Simulation summary

Calculations on a (010) slab of Hf₂NiCu (space group Amm2) (6.4 Å thin film) with optB88-vdW yield an average DOS within approximately ±0.2 eV of the Fermi level of 1.026 states/eV per atom.
With DFT-PBE, we obtain for a (110) slab of RuFeCoSi (space group F4̄3m) (8.0 Å thin film) a magnetic moment per atom of 1.06 Bohr magnetons per atom.